Computed values

Calculations on the aqueous cleavage of the Ge-H bond of Ge(SiH3)2F-H (a cluster model of SiGe) by OH⁻ (3 further explicit waters, etchant at 1 mol/L, associative path) with ωB97M-V/C-PCM//B3LYP-D4 (remark: this method missed its lab check; the change with temperature is unreliable; ωB97M-V's barriers for Ge and SiGe are far above those from measured etch rates) yield a decadic logarithm of the Eyring–Polanyi rate per bond in s⁻¹ at 80 °C with etchant at 1 mol dm⁻³ of -2.1.
Calculations on the reaction of water with Ge(OH)3-OSi(OH)3 (SiGe oxide cluster model) that breaks the Ge–O bond in aqueous solution (extra explicit H2O: 3, medium: pure water, mechanism: associative) with ωB97M-V/C-PCM//B3LYP-D4 (remark: this method missed its lab check; the change with temperature is unreliable) yield a log10 of the Eyring rate constant per bond (s⁻¹) in pure water at 80 °C of 2.7 and a log10 of the Eyring rate constant per bond (s⁻¹) in pure water at 160 °C of 2.5.
Calculations on OH⁻-induced Si–Si bond breaking in water at Si(OH)-Si underneath the dimer of the H-passivated Si9 cage mimicking Si(100) (1 M etchant, 3 more waters treated explicitly, associative channel) with r2SCAN-D4/SMD//B3LYP-D4 (remark: this method missed its lab check; the change with temperature is unreliable) yield a decadic logarithm of the Eyring–Polanyi rate per bond in s⁻¹ at 80 °C with etchant at 1 mol dm⁻³ of 4.2.
With PBE0-D3(BJ)/SMD//B3LYP-D4, we obtain for the attack of HF2⁻ in water that breaks the Si-Si bond of Si(OSiH3)(SiH3)2-SiH3 (a model cluster for native-oxide-covered silicon) (adduct-free direct pathway, 1 M etchant, 3 added explicit waters) (remark: this method missed its lab check; the change with temperature is unreliable; B3LYP-D4 and ωB97M-V disagree, so the saddle may be misplaced; a lower path may exist) a decadic logarithm of the Eyring–Polanyi rate per bond in s⁻¹ at 80 °C with etchant at 1 mol dm⁻³ of -4.0.
Calculations on Ti–O bond cleavage in Ti(OH)2F-OTi(OH)3 (a cluster model of TiO2) by HF in aqueous solution (microsolvated by 3 extra waters, 1 mol/L etchant, metal binds the entering ligand first) with LC-ωPBE-D3(BJ)/SMD//B3LYP-D4 (remark: this method missed its lab check; the change with temperature is unreliable; the metal has fewer neighbors than in many solids, so may react far more easily than its film; the metal may hold too few waters; ωB97M-V's barriers on metals are below measured ones; forms with a further bridge, which can be much lower, were left out) yield a decadic logarithm of the Eyring–Polanyi rate per bond in s⁻¹ at 80 °C with etchant at 1 mol dm⁻³ of 6.6.
Calculations on the aqueous reaction of H2O2 with Ge(OH)3-GeH3 (a model cluster for germanium) that oxidizes the Ge–Ge bond (3 additional explicit water molecules, 1 M etchant, stepwise oxidation) with r2SCAN-D4/SMD//B3LYP-D4 (remark: this method missed its lab check; the change with temperature is unreliable; ωB97M-V's barriers for Ge and SiGe are far above those from measured etch rates) yield a decadic logarithm of the Eyring–Polanyi rate per bond in s⁻¹ at 80 °C with etchant at 1 mol dm⁻³ of 0.1.
Calculations on the aqueous-phase oxidation of SiF3-SiH3 (a model cluster for silicon) by HO2⁻ at the Si-Si bond (3 additional explicit water molecules, 1 M etchant, stepwise oxidation) with ωB97M-V/C-PCM//B3LYP-D4 (remark: this method missed its lab check; the change with temperature is unreliable) yield a decadic logarithm of the Eyring–Polanyi rate per bond in s⁻¹ at 80 °C with etchant at 1 mol dm⁻³ of 2.2.
With ωB97M-V/C-PCM//B3LYP-D4, we obtain for germanium–hydrogen bond cleavage by HF in aqueous media for germanium modeled as a GeH(GeH3)F–H cluster (1 M etchant, 3 more waters treated explicitly, associative channel) (remark: this method missed its lab check; the change with temperature is unreliable; ωB97M-V's barriers for Ge and SiGe are far above those from measured etch rates) a decadic logarithm of the Eyring–Polanyi rate per bond in s⁻¹ at 80 °C with etchant at 1 mol dm⁻³ of -8.4.
Calculations on the aqueous cleavage of the Si-O bond of Si(CH2NH2)(OH)2-OSiH3 (a cluster model of a low-k film or a silane's monolayer) by OH⁻ (1 M etchant, 3 more waters treated explicitly, associative channel) with ωB97M-V/C-PCM//B3LYP-D4 (remark: this method missed its lab check; the change with temperature is unreliable) yield a decadic logarithm of the Eyring–Polanyi rate per bond in s⁻¹ at 80 °C with etchant at 1 mol dm⁻³ of 4.1.
Calculations on the breaking of the silicon–silicon bond in SiH2(OH)-Si(SiH3)2GeH3 (a molecular model of SiGe) by reaction with liquid water (neat H₂O, direct path not via an adduct, 3 added explicit H₂O) with LC-ωPBE-D3(BJ)/SMD//B3LYP-D4 (remark: this method missed its lab check; the change with temperature is unreliable) yield a log10 of the Eyring rate constant per bond (s⁻¹) in pure water at 80 °C of -1.7 and a log10 of the Eyring rate constant per bond (s⁻¹) in pure water at 160 °C of -0.6.
With ωB97M-V/C-PCM//B3LYP-D4, we obtain for Si–O bond cleavage in Si(OH)3-OSiH3 (a cluster model of SiO2) by F⁻ in aqueous solution (1 M etchant, 6 more waters treated explicitly, associative channel) (remark: this method missed its lab check; the change with temperature is unreliable) a decadic logarithm of the Eyring–Polanyi rate per bond in s⁻¹ at 80 °C with etchant at 1 mol dm⁻³ of 3.0.
Calculations on the aqueous oxidation of the Si-H bond of Si(OSiH3)3-H (a cluster model of silicon's native oxide) by H2O2 (3 additional explicit water molecules, 1 M etchant, stepwise oxidation) with ωB97M-V/C-PCM//B3LYP-D4 (remark: this method missed its lab check; the change with temperature is unreliable) yield a decadic logarithm of the Eyring–Polanyi rate per bond in s⁻¹ at 80 °C with etchant at 1 mol dm⁻³ of -8.7.
With LC-ωPBE-D3(BJ)/SMD//B3LYP-D4, we obtain for the aqueous SiH2(OH)-Ge(GeH3)3 + OH⁻ reaction (Si–Ge cleavage, SiGe cluster model) (1 M etchant, 3 more waters treated explicitly, associative channel) (remark: this method missed its lab check; the change with temperature is unreliable; ωB97M-V's barriers for Ge and SiGe are far above those from measured etch rates) a decadic logarithm of the Eyring–Polanyi rate per bond in s⁻¹ at 80 °C with etchant at 1 mol dm⁻³ of 4.0.
Calculations on the reaction of H2O2 with Ti(OH)2F–OTi(OH)3 (model compound for TiO2) in water that cleaves the Ti–O linkage but not the reagent's O–O bond (microsolvated by 3 extra waters, 1 mol/L etchant, metal binds the entering ligand first) with PBE0-D3(BJ)/SMD//B3LYP-D4 (remark: this method missed its lab check; the change with temperature is unreliable; the metal has fewer neighbors than in many solids, so may react far more easily than its film; the metal may hold too few waters; ωB97M-V's barriers on metals are below measured ones; forms with a further bridge, which can be much lower, were left out) yield a decadic logarithm of the Eyring–Polanyi rate per bond in s⁻¹ at 80 °C with etchant at 1 mol dm⁻³ of 5.2.
With r2SCAN-D4/SMD//B3LYP-D4, we obtain for the aqueous cleavage of the Si-F bond of Si(OH)F2-F by OH⁻ (3 further explicit waters, etchant at 1 mol/L, associative path) (remark: this method missed its lab check; the change with temperature is unreliable) a decadic logarithm of the Eyring–Polanyi rate per bond in s⁻¹ at 80 °C with etchant at 1 mol dm⁻³ of 6.5.
Calculations on the aqueous cleavage of the Si-Si bond of SiH2(SiH3)-SiH3 (a cluster model of silicon) by NH3 (3 further explicit waters, etchant at 1 mol/L, direct path with no adduct) with r2SCAN-D4/SMD//B3LYP-D4 (remark: this method missed its lab check; the change with temperature is unreliable) yield a decadic logarithm of the Eyring–Polanyi rate per bond in s⁻¹ at 80 °C with etchant at 1 mol dm⁻³ of -10.4.